Computed values

Task: estimate the MACE-MPA-0 (machine-learned potential) result for the neutral sulfur vacancy (site 2 of 3) in ordered ZnS0.75Se0.25 in P3m1 (32-atom supercell, referenced to the pure elements).
Answer: formation energy 3.83 eV

Task: estimate the DFT (PBEsol) result for the neutral silicon vacancy (next to 3 Pd, 2 Si and 4 Ti) in PdTiSi2 in Pmc21 (32-atom supercell, referenced to the pure elements).
Answer: formation energy 1.16 eV

Task: estimate the MACE-MPA-0 (machine-learned potential) result for the neutral molybdenum vacancy in ordered W0.5Mo0.5 in Cmme (-1.6% biaxial strain in the (001) plane (cubic {110}), 36-atom supercell, W-rich conditions).
Answer: formation energy 2.90 eV

Task: estimate the rev-vdW-DF2 result for the neutral selenium vacancy (site 3 of 3) in ordered WSe1.5Te0.5 in P-1 (24-atom supercell, referenced to the pure elements).
Answer: formation energy 3.32 eV

Task: estimate the MACE-MPA-0 (machine-learned potential) result for the neutral rubidium vacancy in MnRbSb in P4/nmm (-1.5% biaxial strain in the (001) plane of the ordered structure, 24-atom supercell, referenced to the pure elements).
Answer: formation energy 0.71 eV

Q: What does DFT-LDA give for the neutral strontium vacancy in SrB6 in Pm-3m (supercell of 56 atoms, under boron-rich conditions) (remark: doubtful: it includes the strain energy of another functional's geometry)?
A: The formation energy is 3.08 eV.

Q: What does MACE-MPA-0 (machine-learned potential) give for the neutral zinc vacancy (site 2 of 3) in Zn2MgTe3 in Pmm2 (24-atom supercell, referenced to the pure elements)?
A: The formation energy is 2.04 eV.

Task: estimate the r2SCAN meta-GGA result for a neutral indium antisite on the arsenic site (site 4 of 5) in In6PAs5 in Cm (36-atom supercell, referenced to the pure elements) (remark: doubtful).
Answer: formation energy 2.48 eV